DFT results

Formula  Space group  Case  Method  Remark  Result
Cu2HgS2SiTe2  C2, #5  mercury vacancy (V(Hg))  r2SCAN with HSE06 band edges  further charges may be stable  number of unpaired electrons in the -1 charge state 1; number of unpaired electrons in the -2 charge state 0.00
chalcopyrite silver gallium selenide  -  cobalt-for-gallium substitution (Co(Ga))  r2SCAN+rVV10 with HSE06 band edges  -  number of unpaired electrons in the 0 charge state 4; number of unpaired electrons in the -1 charge state 3